amorphous indium-zinc oxide (1:1 In:Zn), Zn atom (neighbours O at 1.93, 1.97 and 2.20 Å; H at 1.59 Å; nearest metal Zn at 2.78 Å; 1.59 Å from the defect) at an O vacancy holding one H (charge -1; as H on metal; the missing O was bonded to 2 In and 1 Zn; nearest metals In at 1.6 Å, In at 1.8 Å, Zn at 2.3 Å, In at 3.2 Å and In at 3.3 Å) by HSE06 ΔSCF on r2SCAN geometries (remark: not checked against measurements; a learned potential made the glass; the structure isn't a minimum in HSE06; it may ionize in a larger cell; metals trap two of the electrons, and in HSE06 such forms are almost never as stable as charge +1; without the cell's charged background, about 0.2 eV higher per unit of positive charge) -> XPS chemical shift ΔE_b of the Zn 2p level relative to its mean in the defect-free film 0.30 eV
amorphous InGaZnO4 (cooled at 270 K/ps), Zn atom (neighbours O at 1.95, 2.01, 2.04 and 2.47 Å; H at 1.70 Å; nearest metal Zn at 3.01 Å; 1.7 Å from the defect) at an O vacancy holding one H (charge +1; as H on metal; the missing O was bonded to 2 In and 2 Zn; nearest metals Zn at 1.7 Å, Zn at 2.0 Å, In at 2.1 Å, In at 3.0 Å and In at 3.5 Å) by LAK ΔSCF on r2SCAN geometries (remark: not checked against measurements; a learned potential made the glass; without the cell's charged background, about 0.2 eV higher per unit of positive charge) -> XPS chemical shift ΔE_b of the Zn 2p level relative to its mean in the defect-free film 0.54 eV
amorphous phase of In-Ga-Zn-O with 3:1:2 cation stoichiometry, Zn atom (neighbours O at 1.92, 2.00, 2.10, 2.14 and 2.21 Å; nearest metal Ga at 2.97 Å), defect-free, quenched sample 1 by LAK ΔSCF on r2SCAN geometries (remark: not checked against measurements; a learned potential made the glass) -> XPS chemical shift ΔE_b of the Zn 2p level relative to its mean in the defect-free film -0.37 eV
amorphous phase of In-Ga-Zn-O with 2:2:1 cation stoichiometry, Zn atom (with a share of the trapped electrons; neighbours O at 2.02, 2.09 and 2.22 Å; nearest metal Zn at 2.50 Å; 5.04 Å from the defect) at interstitial H (charge -1; as a hydroxyl; nearest metals Ga at 2.4 Å, Zn at 2.6 Å, Zn at 2.6 Å, In at 2.8 Å and Ga at 2.9 Å) by HSE06 ΔSCF on r2SCAN geometries (remark: not checked against measurements; a learned potential made the glass; it may ionize in a larger cell; metals trap two of the electrons, and in HSE06 such forms are almost never as stable as charge +1; without the cell's charged background, about 0.2 eV higher per unit of positive charge) -> XPS chemical shift ΔE_b of the Zn 2p level relative to its mean in the defect-free film -0.32 eV
amorphous indium-zinc oxide (1:3 In:Zn), Zn atom (neighbours O at 1.93, 1.95 and 2.00 Å; H at 1.69 Å; nearest metal Zn at 2.85 Å; 1.69 Å from the defect) at an O vacancy holding one H (charge +1; as H on metal; the missing O was bonded to 2 In and 2 Zn; nearest metals Zn at 1.8 Å, In at 2.2 Å, In at 2.4 Å, Zn at 2.6 Å and Zn at 3.0 Å) by LAK ΔSCF on r2SCAN geometries (remark: not checked against measurements; a learned potential made the glass; without the cell's charged background, about 0.2 eV higher per unit of positive charge) -> XPS chemical shift ΔE_b of the Zn 2p level relative to its mean in the defect-free film 0.28 eV
amorphous phase of In-Ga-Zn-O with 2:1:1 cation stoichiometry, Zn atom (neighbours O at 1.90, 1.91, 1.92 and 2.11 Å; nearest metal Zn at 2.89 Å), defect-free, quenched sample 7 by LAK ΔSCF on r2SCAN geometries (remark: not checked against measurements; a learned potential made the glass) -> XPS chemical shift ΔE_b of the Zn 2p level relative to its mean in the defect-free film -0.20 eV
amorphous phase of In-Ga-Zn-O with 1:3:6 cation stoichiometry, Zn atom (with a share of the trapped electrons; neighbours O at 2.02, 2.05 and 2.07 Å; nearest metal Zn at 2.51 Å; 5.13 Å from the defect) at interstitial H (charge -1; as a hydroxyl; nearest metals Zn at 2.5 Å, Zn at 2.6 Å, Zn at 2.7 Å, Ga at 2.8 Å and Ga at 2.8 Å) by HSE06 ΔSCF on r2SCAN geometries (remark: not checked against measurements; a learned potential made the glass; metals trap two of the electrons, and in HSE06 such forms are almost never as stable as charge +1; without the cell's charged background, about 0.2 eV higher per unit of positive charge) -> XPS chemical shift ΔE_b of the Zn 2p level relative to its mean in the defect-free film 0.13 eV
amorphous phase of In-Ga-Zn-O with 1:3:2 cation stoichiometry, Zn atom (neighbours O at 1.93, 1.97, 1.98 and 2.00 Å; nearest metal Ga at 2.68 Å), defect-free, quenched sample 7 by HSE06 ΔSCF on r2SCAN geometries (remark: not checked against measurements; a learned potential made the glass) -> XPS chemical shift ΔE_b of the Zn 2p level relative to its mean in the defect-free film -0.26 eV